DFT results

Compound & Symmetry & Case & Method & Remark & Result & measured \\
\hline
MgAl & No. 10 & (0 0 1) surface plane, 7.6 Å thick film & GGA-PBE & doubtful: it includes the strain energy of another functional's geometry & specific surface energy 0.64 J m-2 & - \\
TaNbAl6 & No. 12 & point defect V_Al^0 (next to 8 Al, 3 Nb and 1 Ta), 24-site supercell & GGA-PBE & - & D(E) averaged from about 0.4 eV below to about 0.4 eV above EF 0.390 states/eV per atom & - \\
RuCuAl4 & R-3m & neutral Cu-on-Ru antisite, 24-atom cell & BLYP & - & D(E) averaged from about 0.4 eV below to about 0.4 eV above EF 0.391 states/eV per atom & - \\
TiNbRu4Al2 & No. 123 & point defect V_Nb^0, 32-site supercell & r²SCAN & - & average displacement of first-nearest-neighbor atoms away from the defect site -0.048 Å; largest host-atom relaxation distance 0.048 Å & - \\
Al2NP & No. 160 & point defect V_Al^0 (4-fold site), 28-atom supercell, referenced to the pure elements & GGA-PBE & doubtful: it includes the strain energy of another functional's geometry & formation enthalpy 1.22 eV & - \\
chalcostibite CuSbS2 & Pnma & (100) surface, 6.0 Å film & r²SCAN & - & electron affinity 4.77 eV & CuSbS2 (Pnma): electron affinity = 3.43 eV (XPS) \\
HfNbO4 & P21/c & (001) surface, 8.0 Å film & GGA-PBE & - & mean nearest-neighbor separation 1.972 Å; slab thickness d between the centres of the outermost atoms 6.846 Å; separation of the closest pair of atoms 1.861 Å & - \\
CuNiTe2 & - & (10-10) film, about 7 Å thick & GGA-PBEsol & - & D(E) averaged from about 0.2 eV below to about 0.2 eV above EF 0.861 states/eV per atom & - \\
pyrite-type ZnSe2 & - & (1 1 0) surface plane, 6.6 Å thick film & PBE0@PBE & - & electron affinity 3.60 eV & - \\
AlB2-type ZrB2 & P6/mmm & (11-20) surface, 4.7 Å film & GGA-PBE & doubtful: it includes the strain energy of another functional's geometry & specific surface energy 3.29 J m-2 & - \\
wurtzite GaAs & P63mc & (11-20) surface, 6.1 Å film & PBE0@PBE & - & theoretical band gap 2.19 eV & bulk GaAs (zincblende, F-43m): band gap = 1.43 eV \\
LiCrRu2 & Fm-3m & (110) surface, 4.1 Å film & GGA-PBE & doubtful & specific surface energy 1.99 J m-2 & - \\
PtSeTe & No. 156 & sheet, number of layers: 4 & DFT-LDA & doubtful & work function φ 4.53 eV & - \\
GaBP2 & R3m & neutral P-on-B antisite, 28-atom cell & rev-vdW-DF2 & - & theoretical largest gap near EF 0.558 eV; theoretical HOMO-LUMO energy gap ΔEHL 0.558 eV & - \\
In2GaAl2P5 & No. 8 & point defect Sb_P (site 3 of 5), 1 of 15 replaced & GGA-PBEsol & - & energy of substitution 0.72 eV & - \\
low cristobalite (SiO2) & - & - & DFT-LDA & - & heat of formation -3.03 eV per atom & formation enthalpy = -909 kJ/mol (α-cristobalite, 298 K) \\